DFT results

Compound	Symmetry	Case	Method	Remark	Result
substitutional Cu at a site 1.9 Å below the Pd(100) surface	-	-	BEEF-vdW on rescaled rev-vdW-DF2 geometries	the same calculation in rev-vdW-DF2 missed its lab check on pure metals	substitution energy of Cu for Pd relative to bulk Cu and bulk Pd -0.30 eV; E_seg (vs. equivalent site 3.9 Å deep, negative when this site is preferred) -0.02 eV
zinc-blende GaAs	F-43m	As on Ga's site next to a vacancy of Ga, in its lowest form at each charge	HSE06 hybrid DFT	-	minimum eigenvalue of the elastic dipole tensor P(q = -2), electron chemical potential at the VBM (positive for a defect that expands the host) -5.6 eV; intermediate principal value of the elastic dipole tensor (positive = expansive) for charge state -2, Fermi level at the VBM -4.5 eV; highest elastic dipole principal value for the defect with charge -2, Fermi level at the top of the valence band (expansion positive) -3.7 eV